Calculated properties

Crystal, Case, Functional, Remark, "Hf 4f7/2 core-level binding energy (CLBE, from the surface's pre-adsorption vacuum level, aligned to one measured peak) [eV]"
fluorinated monoclinic HfO2(001) surface with 7.6 bridging F atoms per nm², "surface Hf atom (bonded to 4 O and 2 F, and to As of the adsorbate; 1.0 Å below the adsorbate-free surface's top heavy atom) beside intact adsorbed AsH3, coverage 0.95 × 10¹⁴ cm⁻²", HSE06 ΔSCF on r2SCAN+rVV10 geometries, "its lab check passed, but had no case like this; one of several forms of this termination; the surface is metastable, as it has a lower form; its calibration, in a metal, may not carry over; less sure for a transition metal in a compound", 22.59